Computed values

Formula & Space group & Case & Functional & Specific surface energy [J/m^2] \\
\hline
Pd6Zn2B & Fm-3m & (111) surface & DFT (r2SCAN) & 1.39 \\
Pt3Te & I4/mmm & (001) surface & r2SCAN+rVV10 & 0.33 \\
SbTe2 & R-3m & (0001) surface & r2SCAN+D4 & 0.16 \\
AgCd3O4 & Pm-3m & (110) surface & DFT (r2SCAN) & 0.99 \\